Task: estimate the r²SCAN result for ordered Ga0.5Al0.5N (#160) (+0.5% uniaxial deformation along [11-20]).
Answer: lattice constant a 3.137 Å, lattice constant c 15.36 Å, density 4.729 g/cm³, mean distance to the nearest neighbour 1.902 Å, shortest distance from N to its first shell of neighbours 1.883 Å and longest distance from N to its first shell of neighbours 1.962 Å

Q: What does PET-OMAD-S (machine-learned potential) give for PbSi5Sn2 (#35)?
A: The bulk modulus is 61 GPa.

Task: estimate the LDA result for TiVS4 (P2/m) (on the lattice of HfVS4).
Answer: density of states within about 0.2 eV of the Fermi level 0.680 states/eV per atom, spin polarisation near the Fermi level 78.86 % and largest spin moment on one atom 0.960 μB

Task: estimate the PET-OMat-S (machine-learned potential) result for CaCu2GaGe (I4mm).
Answer: formation energy -0.34 eV per atom

Task: estimate the HSE06 result for Ir2Mo (#63).
Answer: theoretical band gap 0.00 eV

Q: What does HSE06 give for ScHfSnN (P-3m1) (remark: without LO-TO splitting)?
A: The highest zone-center phonon is 533 cm⁻¹.

Q: What does r²SCAN give for O6Sc2SnZn (#146) (+1% uniaxial deformation along [0001])?
A: The static dielectric constant is 17.1.

Q: What does HSE06 give for CdLi2S3SeSn (#8)?
A: The theoretical smallest direct gap is 2.688 eV.

Task: estimate the PBEsol result for CsH4P2Rb (#6).
Answer: bulk modulus 11 GPa

Task: estimate the HSE06 result for LuSeF (Cmcm).
Answer: theoretical band gap 3.46 eV

Task: estimate the r²SCAN0 result for AsGa3InP3 (#160) ((0001) biaxial strain, ε = -1.5%).
Answer: theoretical band gap 2.12 eV

Task: estimate the WC result for Al4Ti2Zr (#139).
Answer: theoretical band gap 0.00 eV

Q: What does PBEsol give for MoPtAl2 (P4/mmm)?
A: The lowest optical phonon at the zone centre (negative if imaginary) is 110.8 cm⁻¹, the resistivity from phonons at 300 K (in the basal plane) is 21.57 μΩ cm, the resistivity from phonons at 300 K (along c) is 27.81 μΩ cm, the electron-phonon coupling constant λ is 0.449 and the electrons' mean free path at 300 K is 6.718 nm.

Task: estimate the r²SCAN+SOC result for Au2KRbSSe (#38) ((001) biaxial strain, ε = -0.5%).
Answer: theoretical band gap 2.12 eV

Task: estimate the PBEsol result for MgInAlO4 (Imma).
Answer: transverse speed of sound in a polycrystal 3.935 km/s and elastic Debye temperature 585.0 K

Q: What does PBEsol give for Cl4F4KRb3 (#38)?
A: The electron effective mass is 1.45 electron masses.